Simulation summary

indium metal (In) (P6_3/mmc, No. 194), (0001) surface plane, 8.1 Å film | PBEsol | average DOS within approximately ±0.2 eV of the Fermi level: 0.509 states/eV per atom
Cu2InAlO4(010) slab (C2/m, No. 12), 4.6 Å film | PBEsol | mean distance to the closest neighbouring atom: 1.843 angstrom | slab thickness between the outermost nuclei: 3.252 angstrom | shortest nearest-neighbor distance: 1.759 angstrom